{"formula": "A15 Nb3Al", "sg": "Pm-3n", "case": "neutral Nb vacancy, 32-atom cell, Al-rich", "xc": "PBEsol", "formation enthalpy [eV]": 2.05}
{"formula": "c-Si", "case": "(111)-oriented surface, film thickness: 15.7 Å, termination: H", "experimental value": "bulk Si (diamond, Fd-3m): smallest direct gap = 3.4 eV (approximate)", "xc": "PBEsol", "calculated Eg (direct) [eV]": 1.612}
{"formula": "GeAlAsSe", "sg": "P4/mmm", "case": "neutral As_Ge, periodic cell with 32 atoms", "xc": "PBE", "D(E) averaged from about 0.4 eV below to about 0.4 eV above EF [states/eV per atom]": 0.238}
{"formula": "InGaAlAs3", "sg": "Imm2", "case": "(100)-oriented surface, 6.2 Å thick film", "xc": "PBEsol", "electron affinity [eV]": 4.88}
{"formula": "NiBi2", "sg": "C2/m", "xc": "SevenNet-0 (machine-learned potential)", "lowest ω_opt(Γ) (< 0 if imaginary) [cm^-1]": 40.30}
{"formula": "InGa4AlN6", "sg": "Cm", "case": "(010)-oriented surface, 9.8 Å thick film", "xc": "LDA", "electron affinity [eV]": 4.45}
{"formula": "Si3Ge2Sn", "sg": "P3m1", "case": "(11-20) surface, 4.0 Å film, hydrogen-capped", "xc": "HSE06", "E_vac − E_VBM [eV]": 5.45}
{"formula": "trigonal LiNbO3", "experimental value": "band gap = 4.0 eV (trigonal)", "xc": "HSE06@PBE", "calculated VBM–CBM gap [eV]": 5.46}
{"formula": "MgSiO3", "sg": "C2/m", "case": "(100)-oriented surface, 10.3 Å thick film", "xc": "PBEsol", "E_vac − E_VBM [eV]": 6.54}
{"formula": "AgBiAsI", "sg": "P3m1", "case": "(11-20)-oriented surface, 6.4 Å thick film", "xc": "WC", "workfunction [eV]": 4.78}
{"formula": "MoCoSi", "sg": "F-43m", "case": "(110)-oriented surface, 9.7 Å thick film", "xc": "RPBE", "calculated VBM–CBM gap [eV]": 0.00}
{"formula": "ordered Ga0.5Al0.5As0.5Sb0.5", "sg": "R3m", "case": "(11-20)-oriented surface, 8.4 Å thick film", "xc": "SevenNet-0 (machine-learned potential)", "surface energy σ [J m-2]": 0.43}